According to r2SCAN+SOC, Nb1 Ta1 V3 (Cm) (under 12 GPa) has a D(E) averaged from about 0.2 eV below to about 0.2 eV above EF of 1.373 states/eV per atom.

At the HSE12s level, Au1 Zn1 (P-6m2) (same cell size and shape as AuAl) shows a lowest q = 0 optical phonon frequency ν_opt (minus sign if imaginary) of 143.7 cm^-1.